crystal & symmetry & system & method & remark & result \\
\hline
chalcopyrite ZnSiAs$_{2}$ & - & Al replacing Zn (AlZn) & HSE & - & donor level (0/+) above E$_{v}$ 1.74 eV; donor ionization energy (0/+) 0.03 eV \\
Y$_{4}$Ti$_{3}$GeO$_{14}$ & R$\bar{3}$m & Sb replacing Ge (SbGe) & r2SCAN with HSE06 band edges & - & N$_{unpaired}$ (q = +1) 0.00; N$_{unpaired}$ (q = 0) 1; N$_{unpaired}$ (q = -1) 0.00 \\
PbGe(PO$_{4}$)$_{2}$ (2 0 $\bar{1}$) & C2/c & half a layer of PbO$_{2}$ termination above 2 O, from the bulk band edges & r²SCAN & - & ionisation energy 8.00 eV \\
β-TaON & P2$_{1}$/c & vacant O site (VO) & HSE & further charges may be stable & ZPL energy for hole capture by the +1 charge state 2.35 eV; Franck–Condon relaxation energy on hole trapping by the +1 charge state 0.67 eV; average phonon energy ⟨ħω⟩ for hole trapping at a defect of charge +1 53 meV; Huang–Rhys factor S (lower bound, hole capture, q = +1) 12.8; classical nonradiative hole-trapping barrier (defect charge +1 before capture) 1.04 eV; emission peak energy for radiative hole capture in charge state +1 1.67 eV \\